Computed values

crystal, space group, case, theory, remark, ΔHf [eV per atom]
ZnCdS2, No. 160, -, WC, -, -0.71
orthorhombic palladium disulfide, -, "isolated sheet, 1L", PET-OMAD-S (machine-learned potential), doubtful: it includes the strain energy of another functional's geometry, -0.30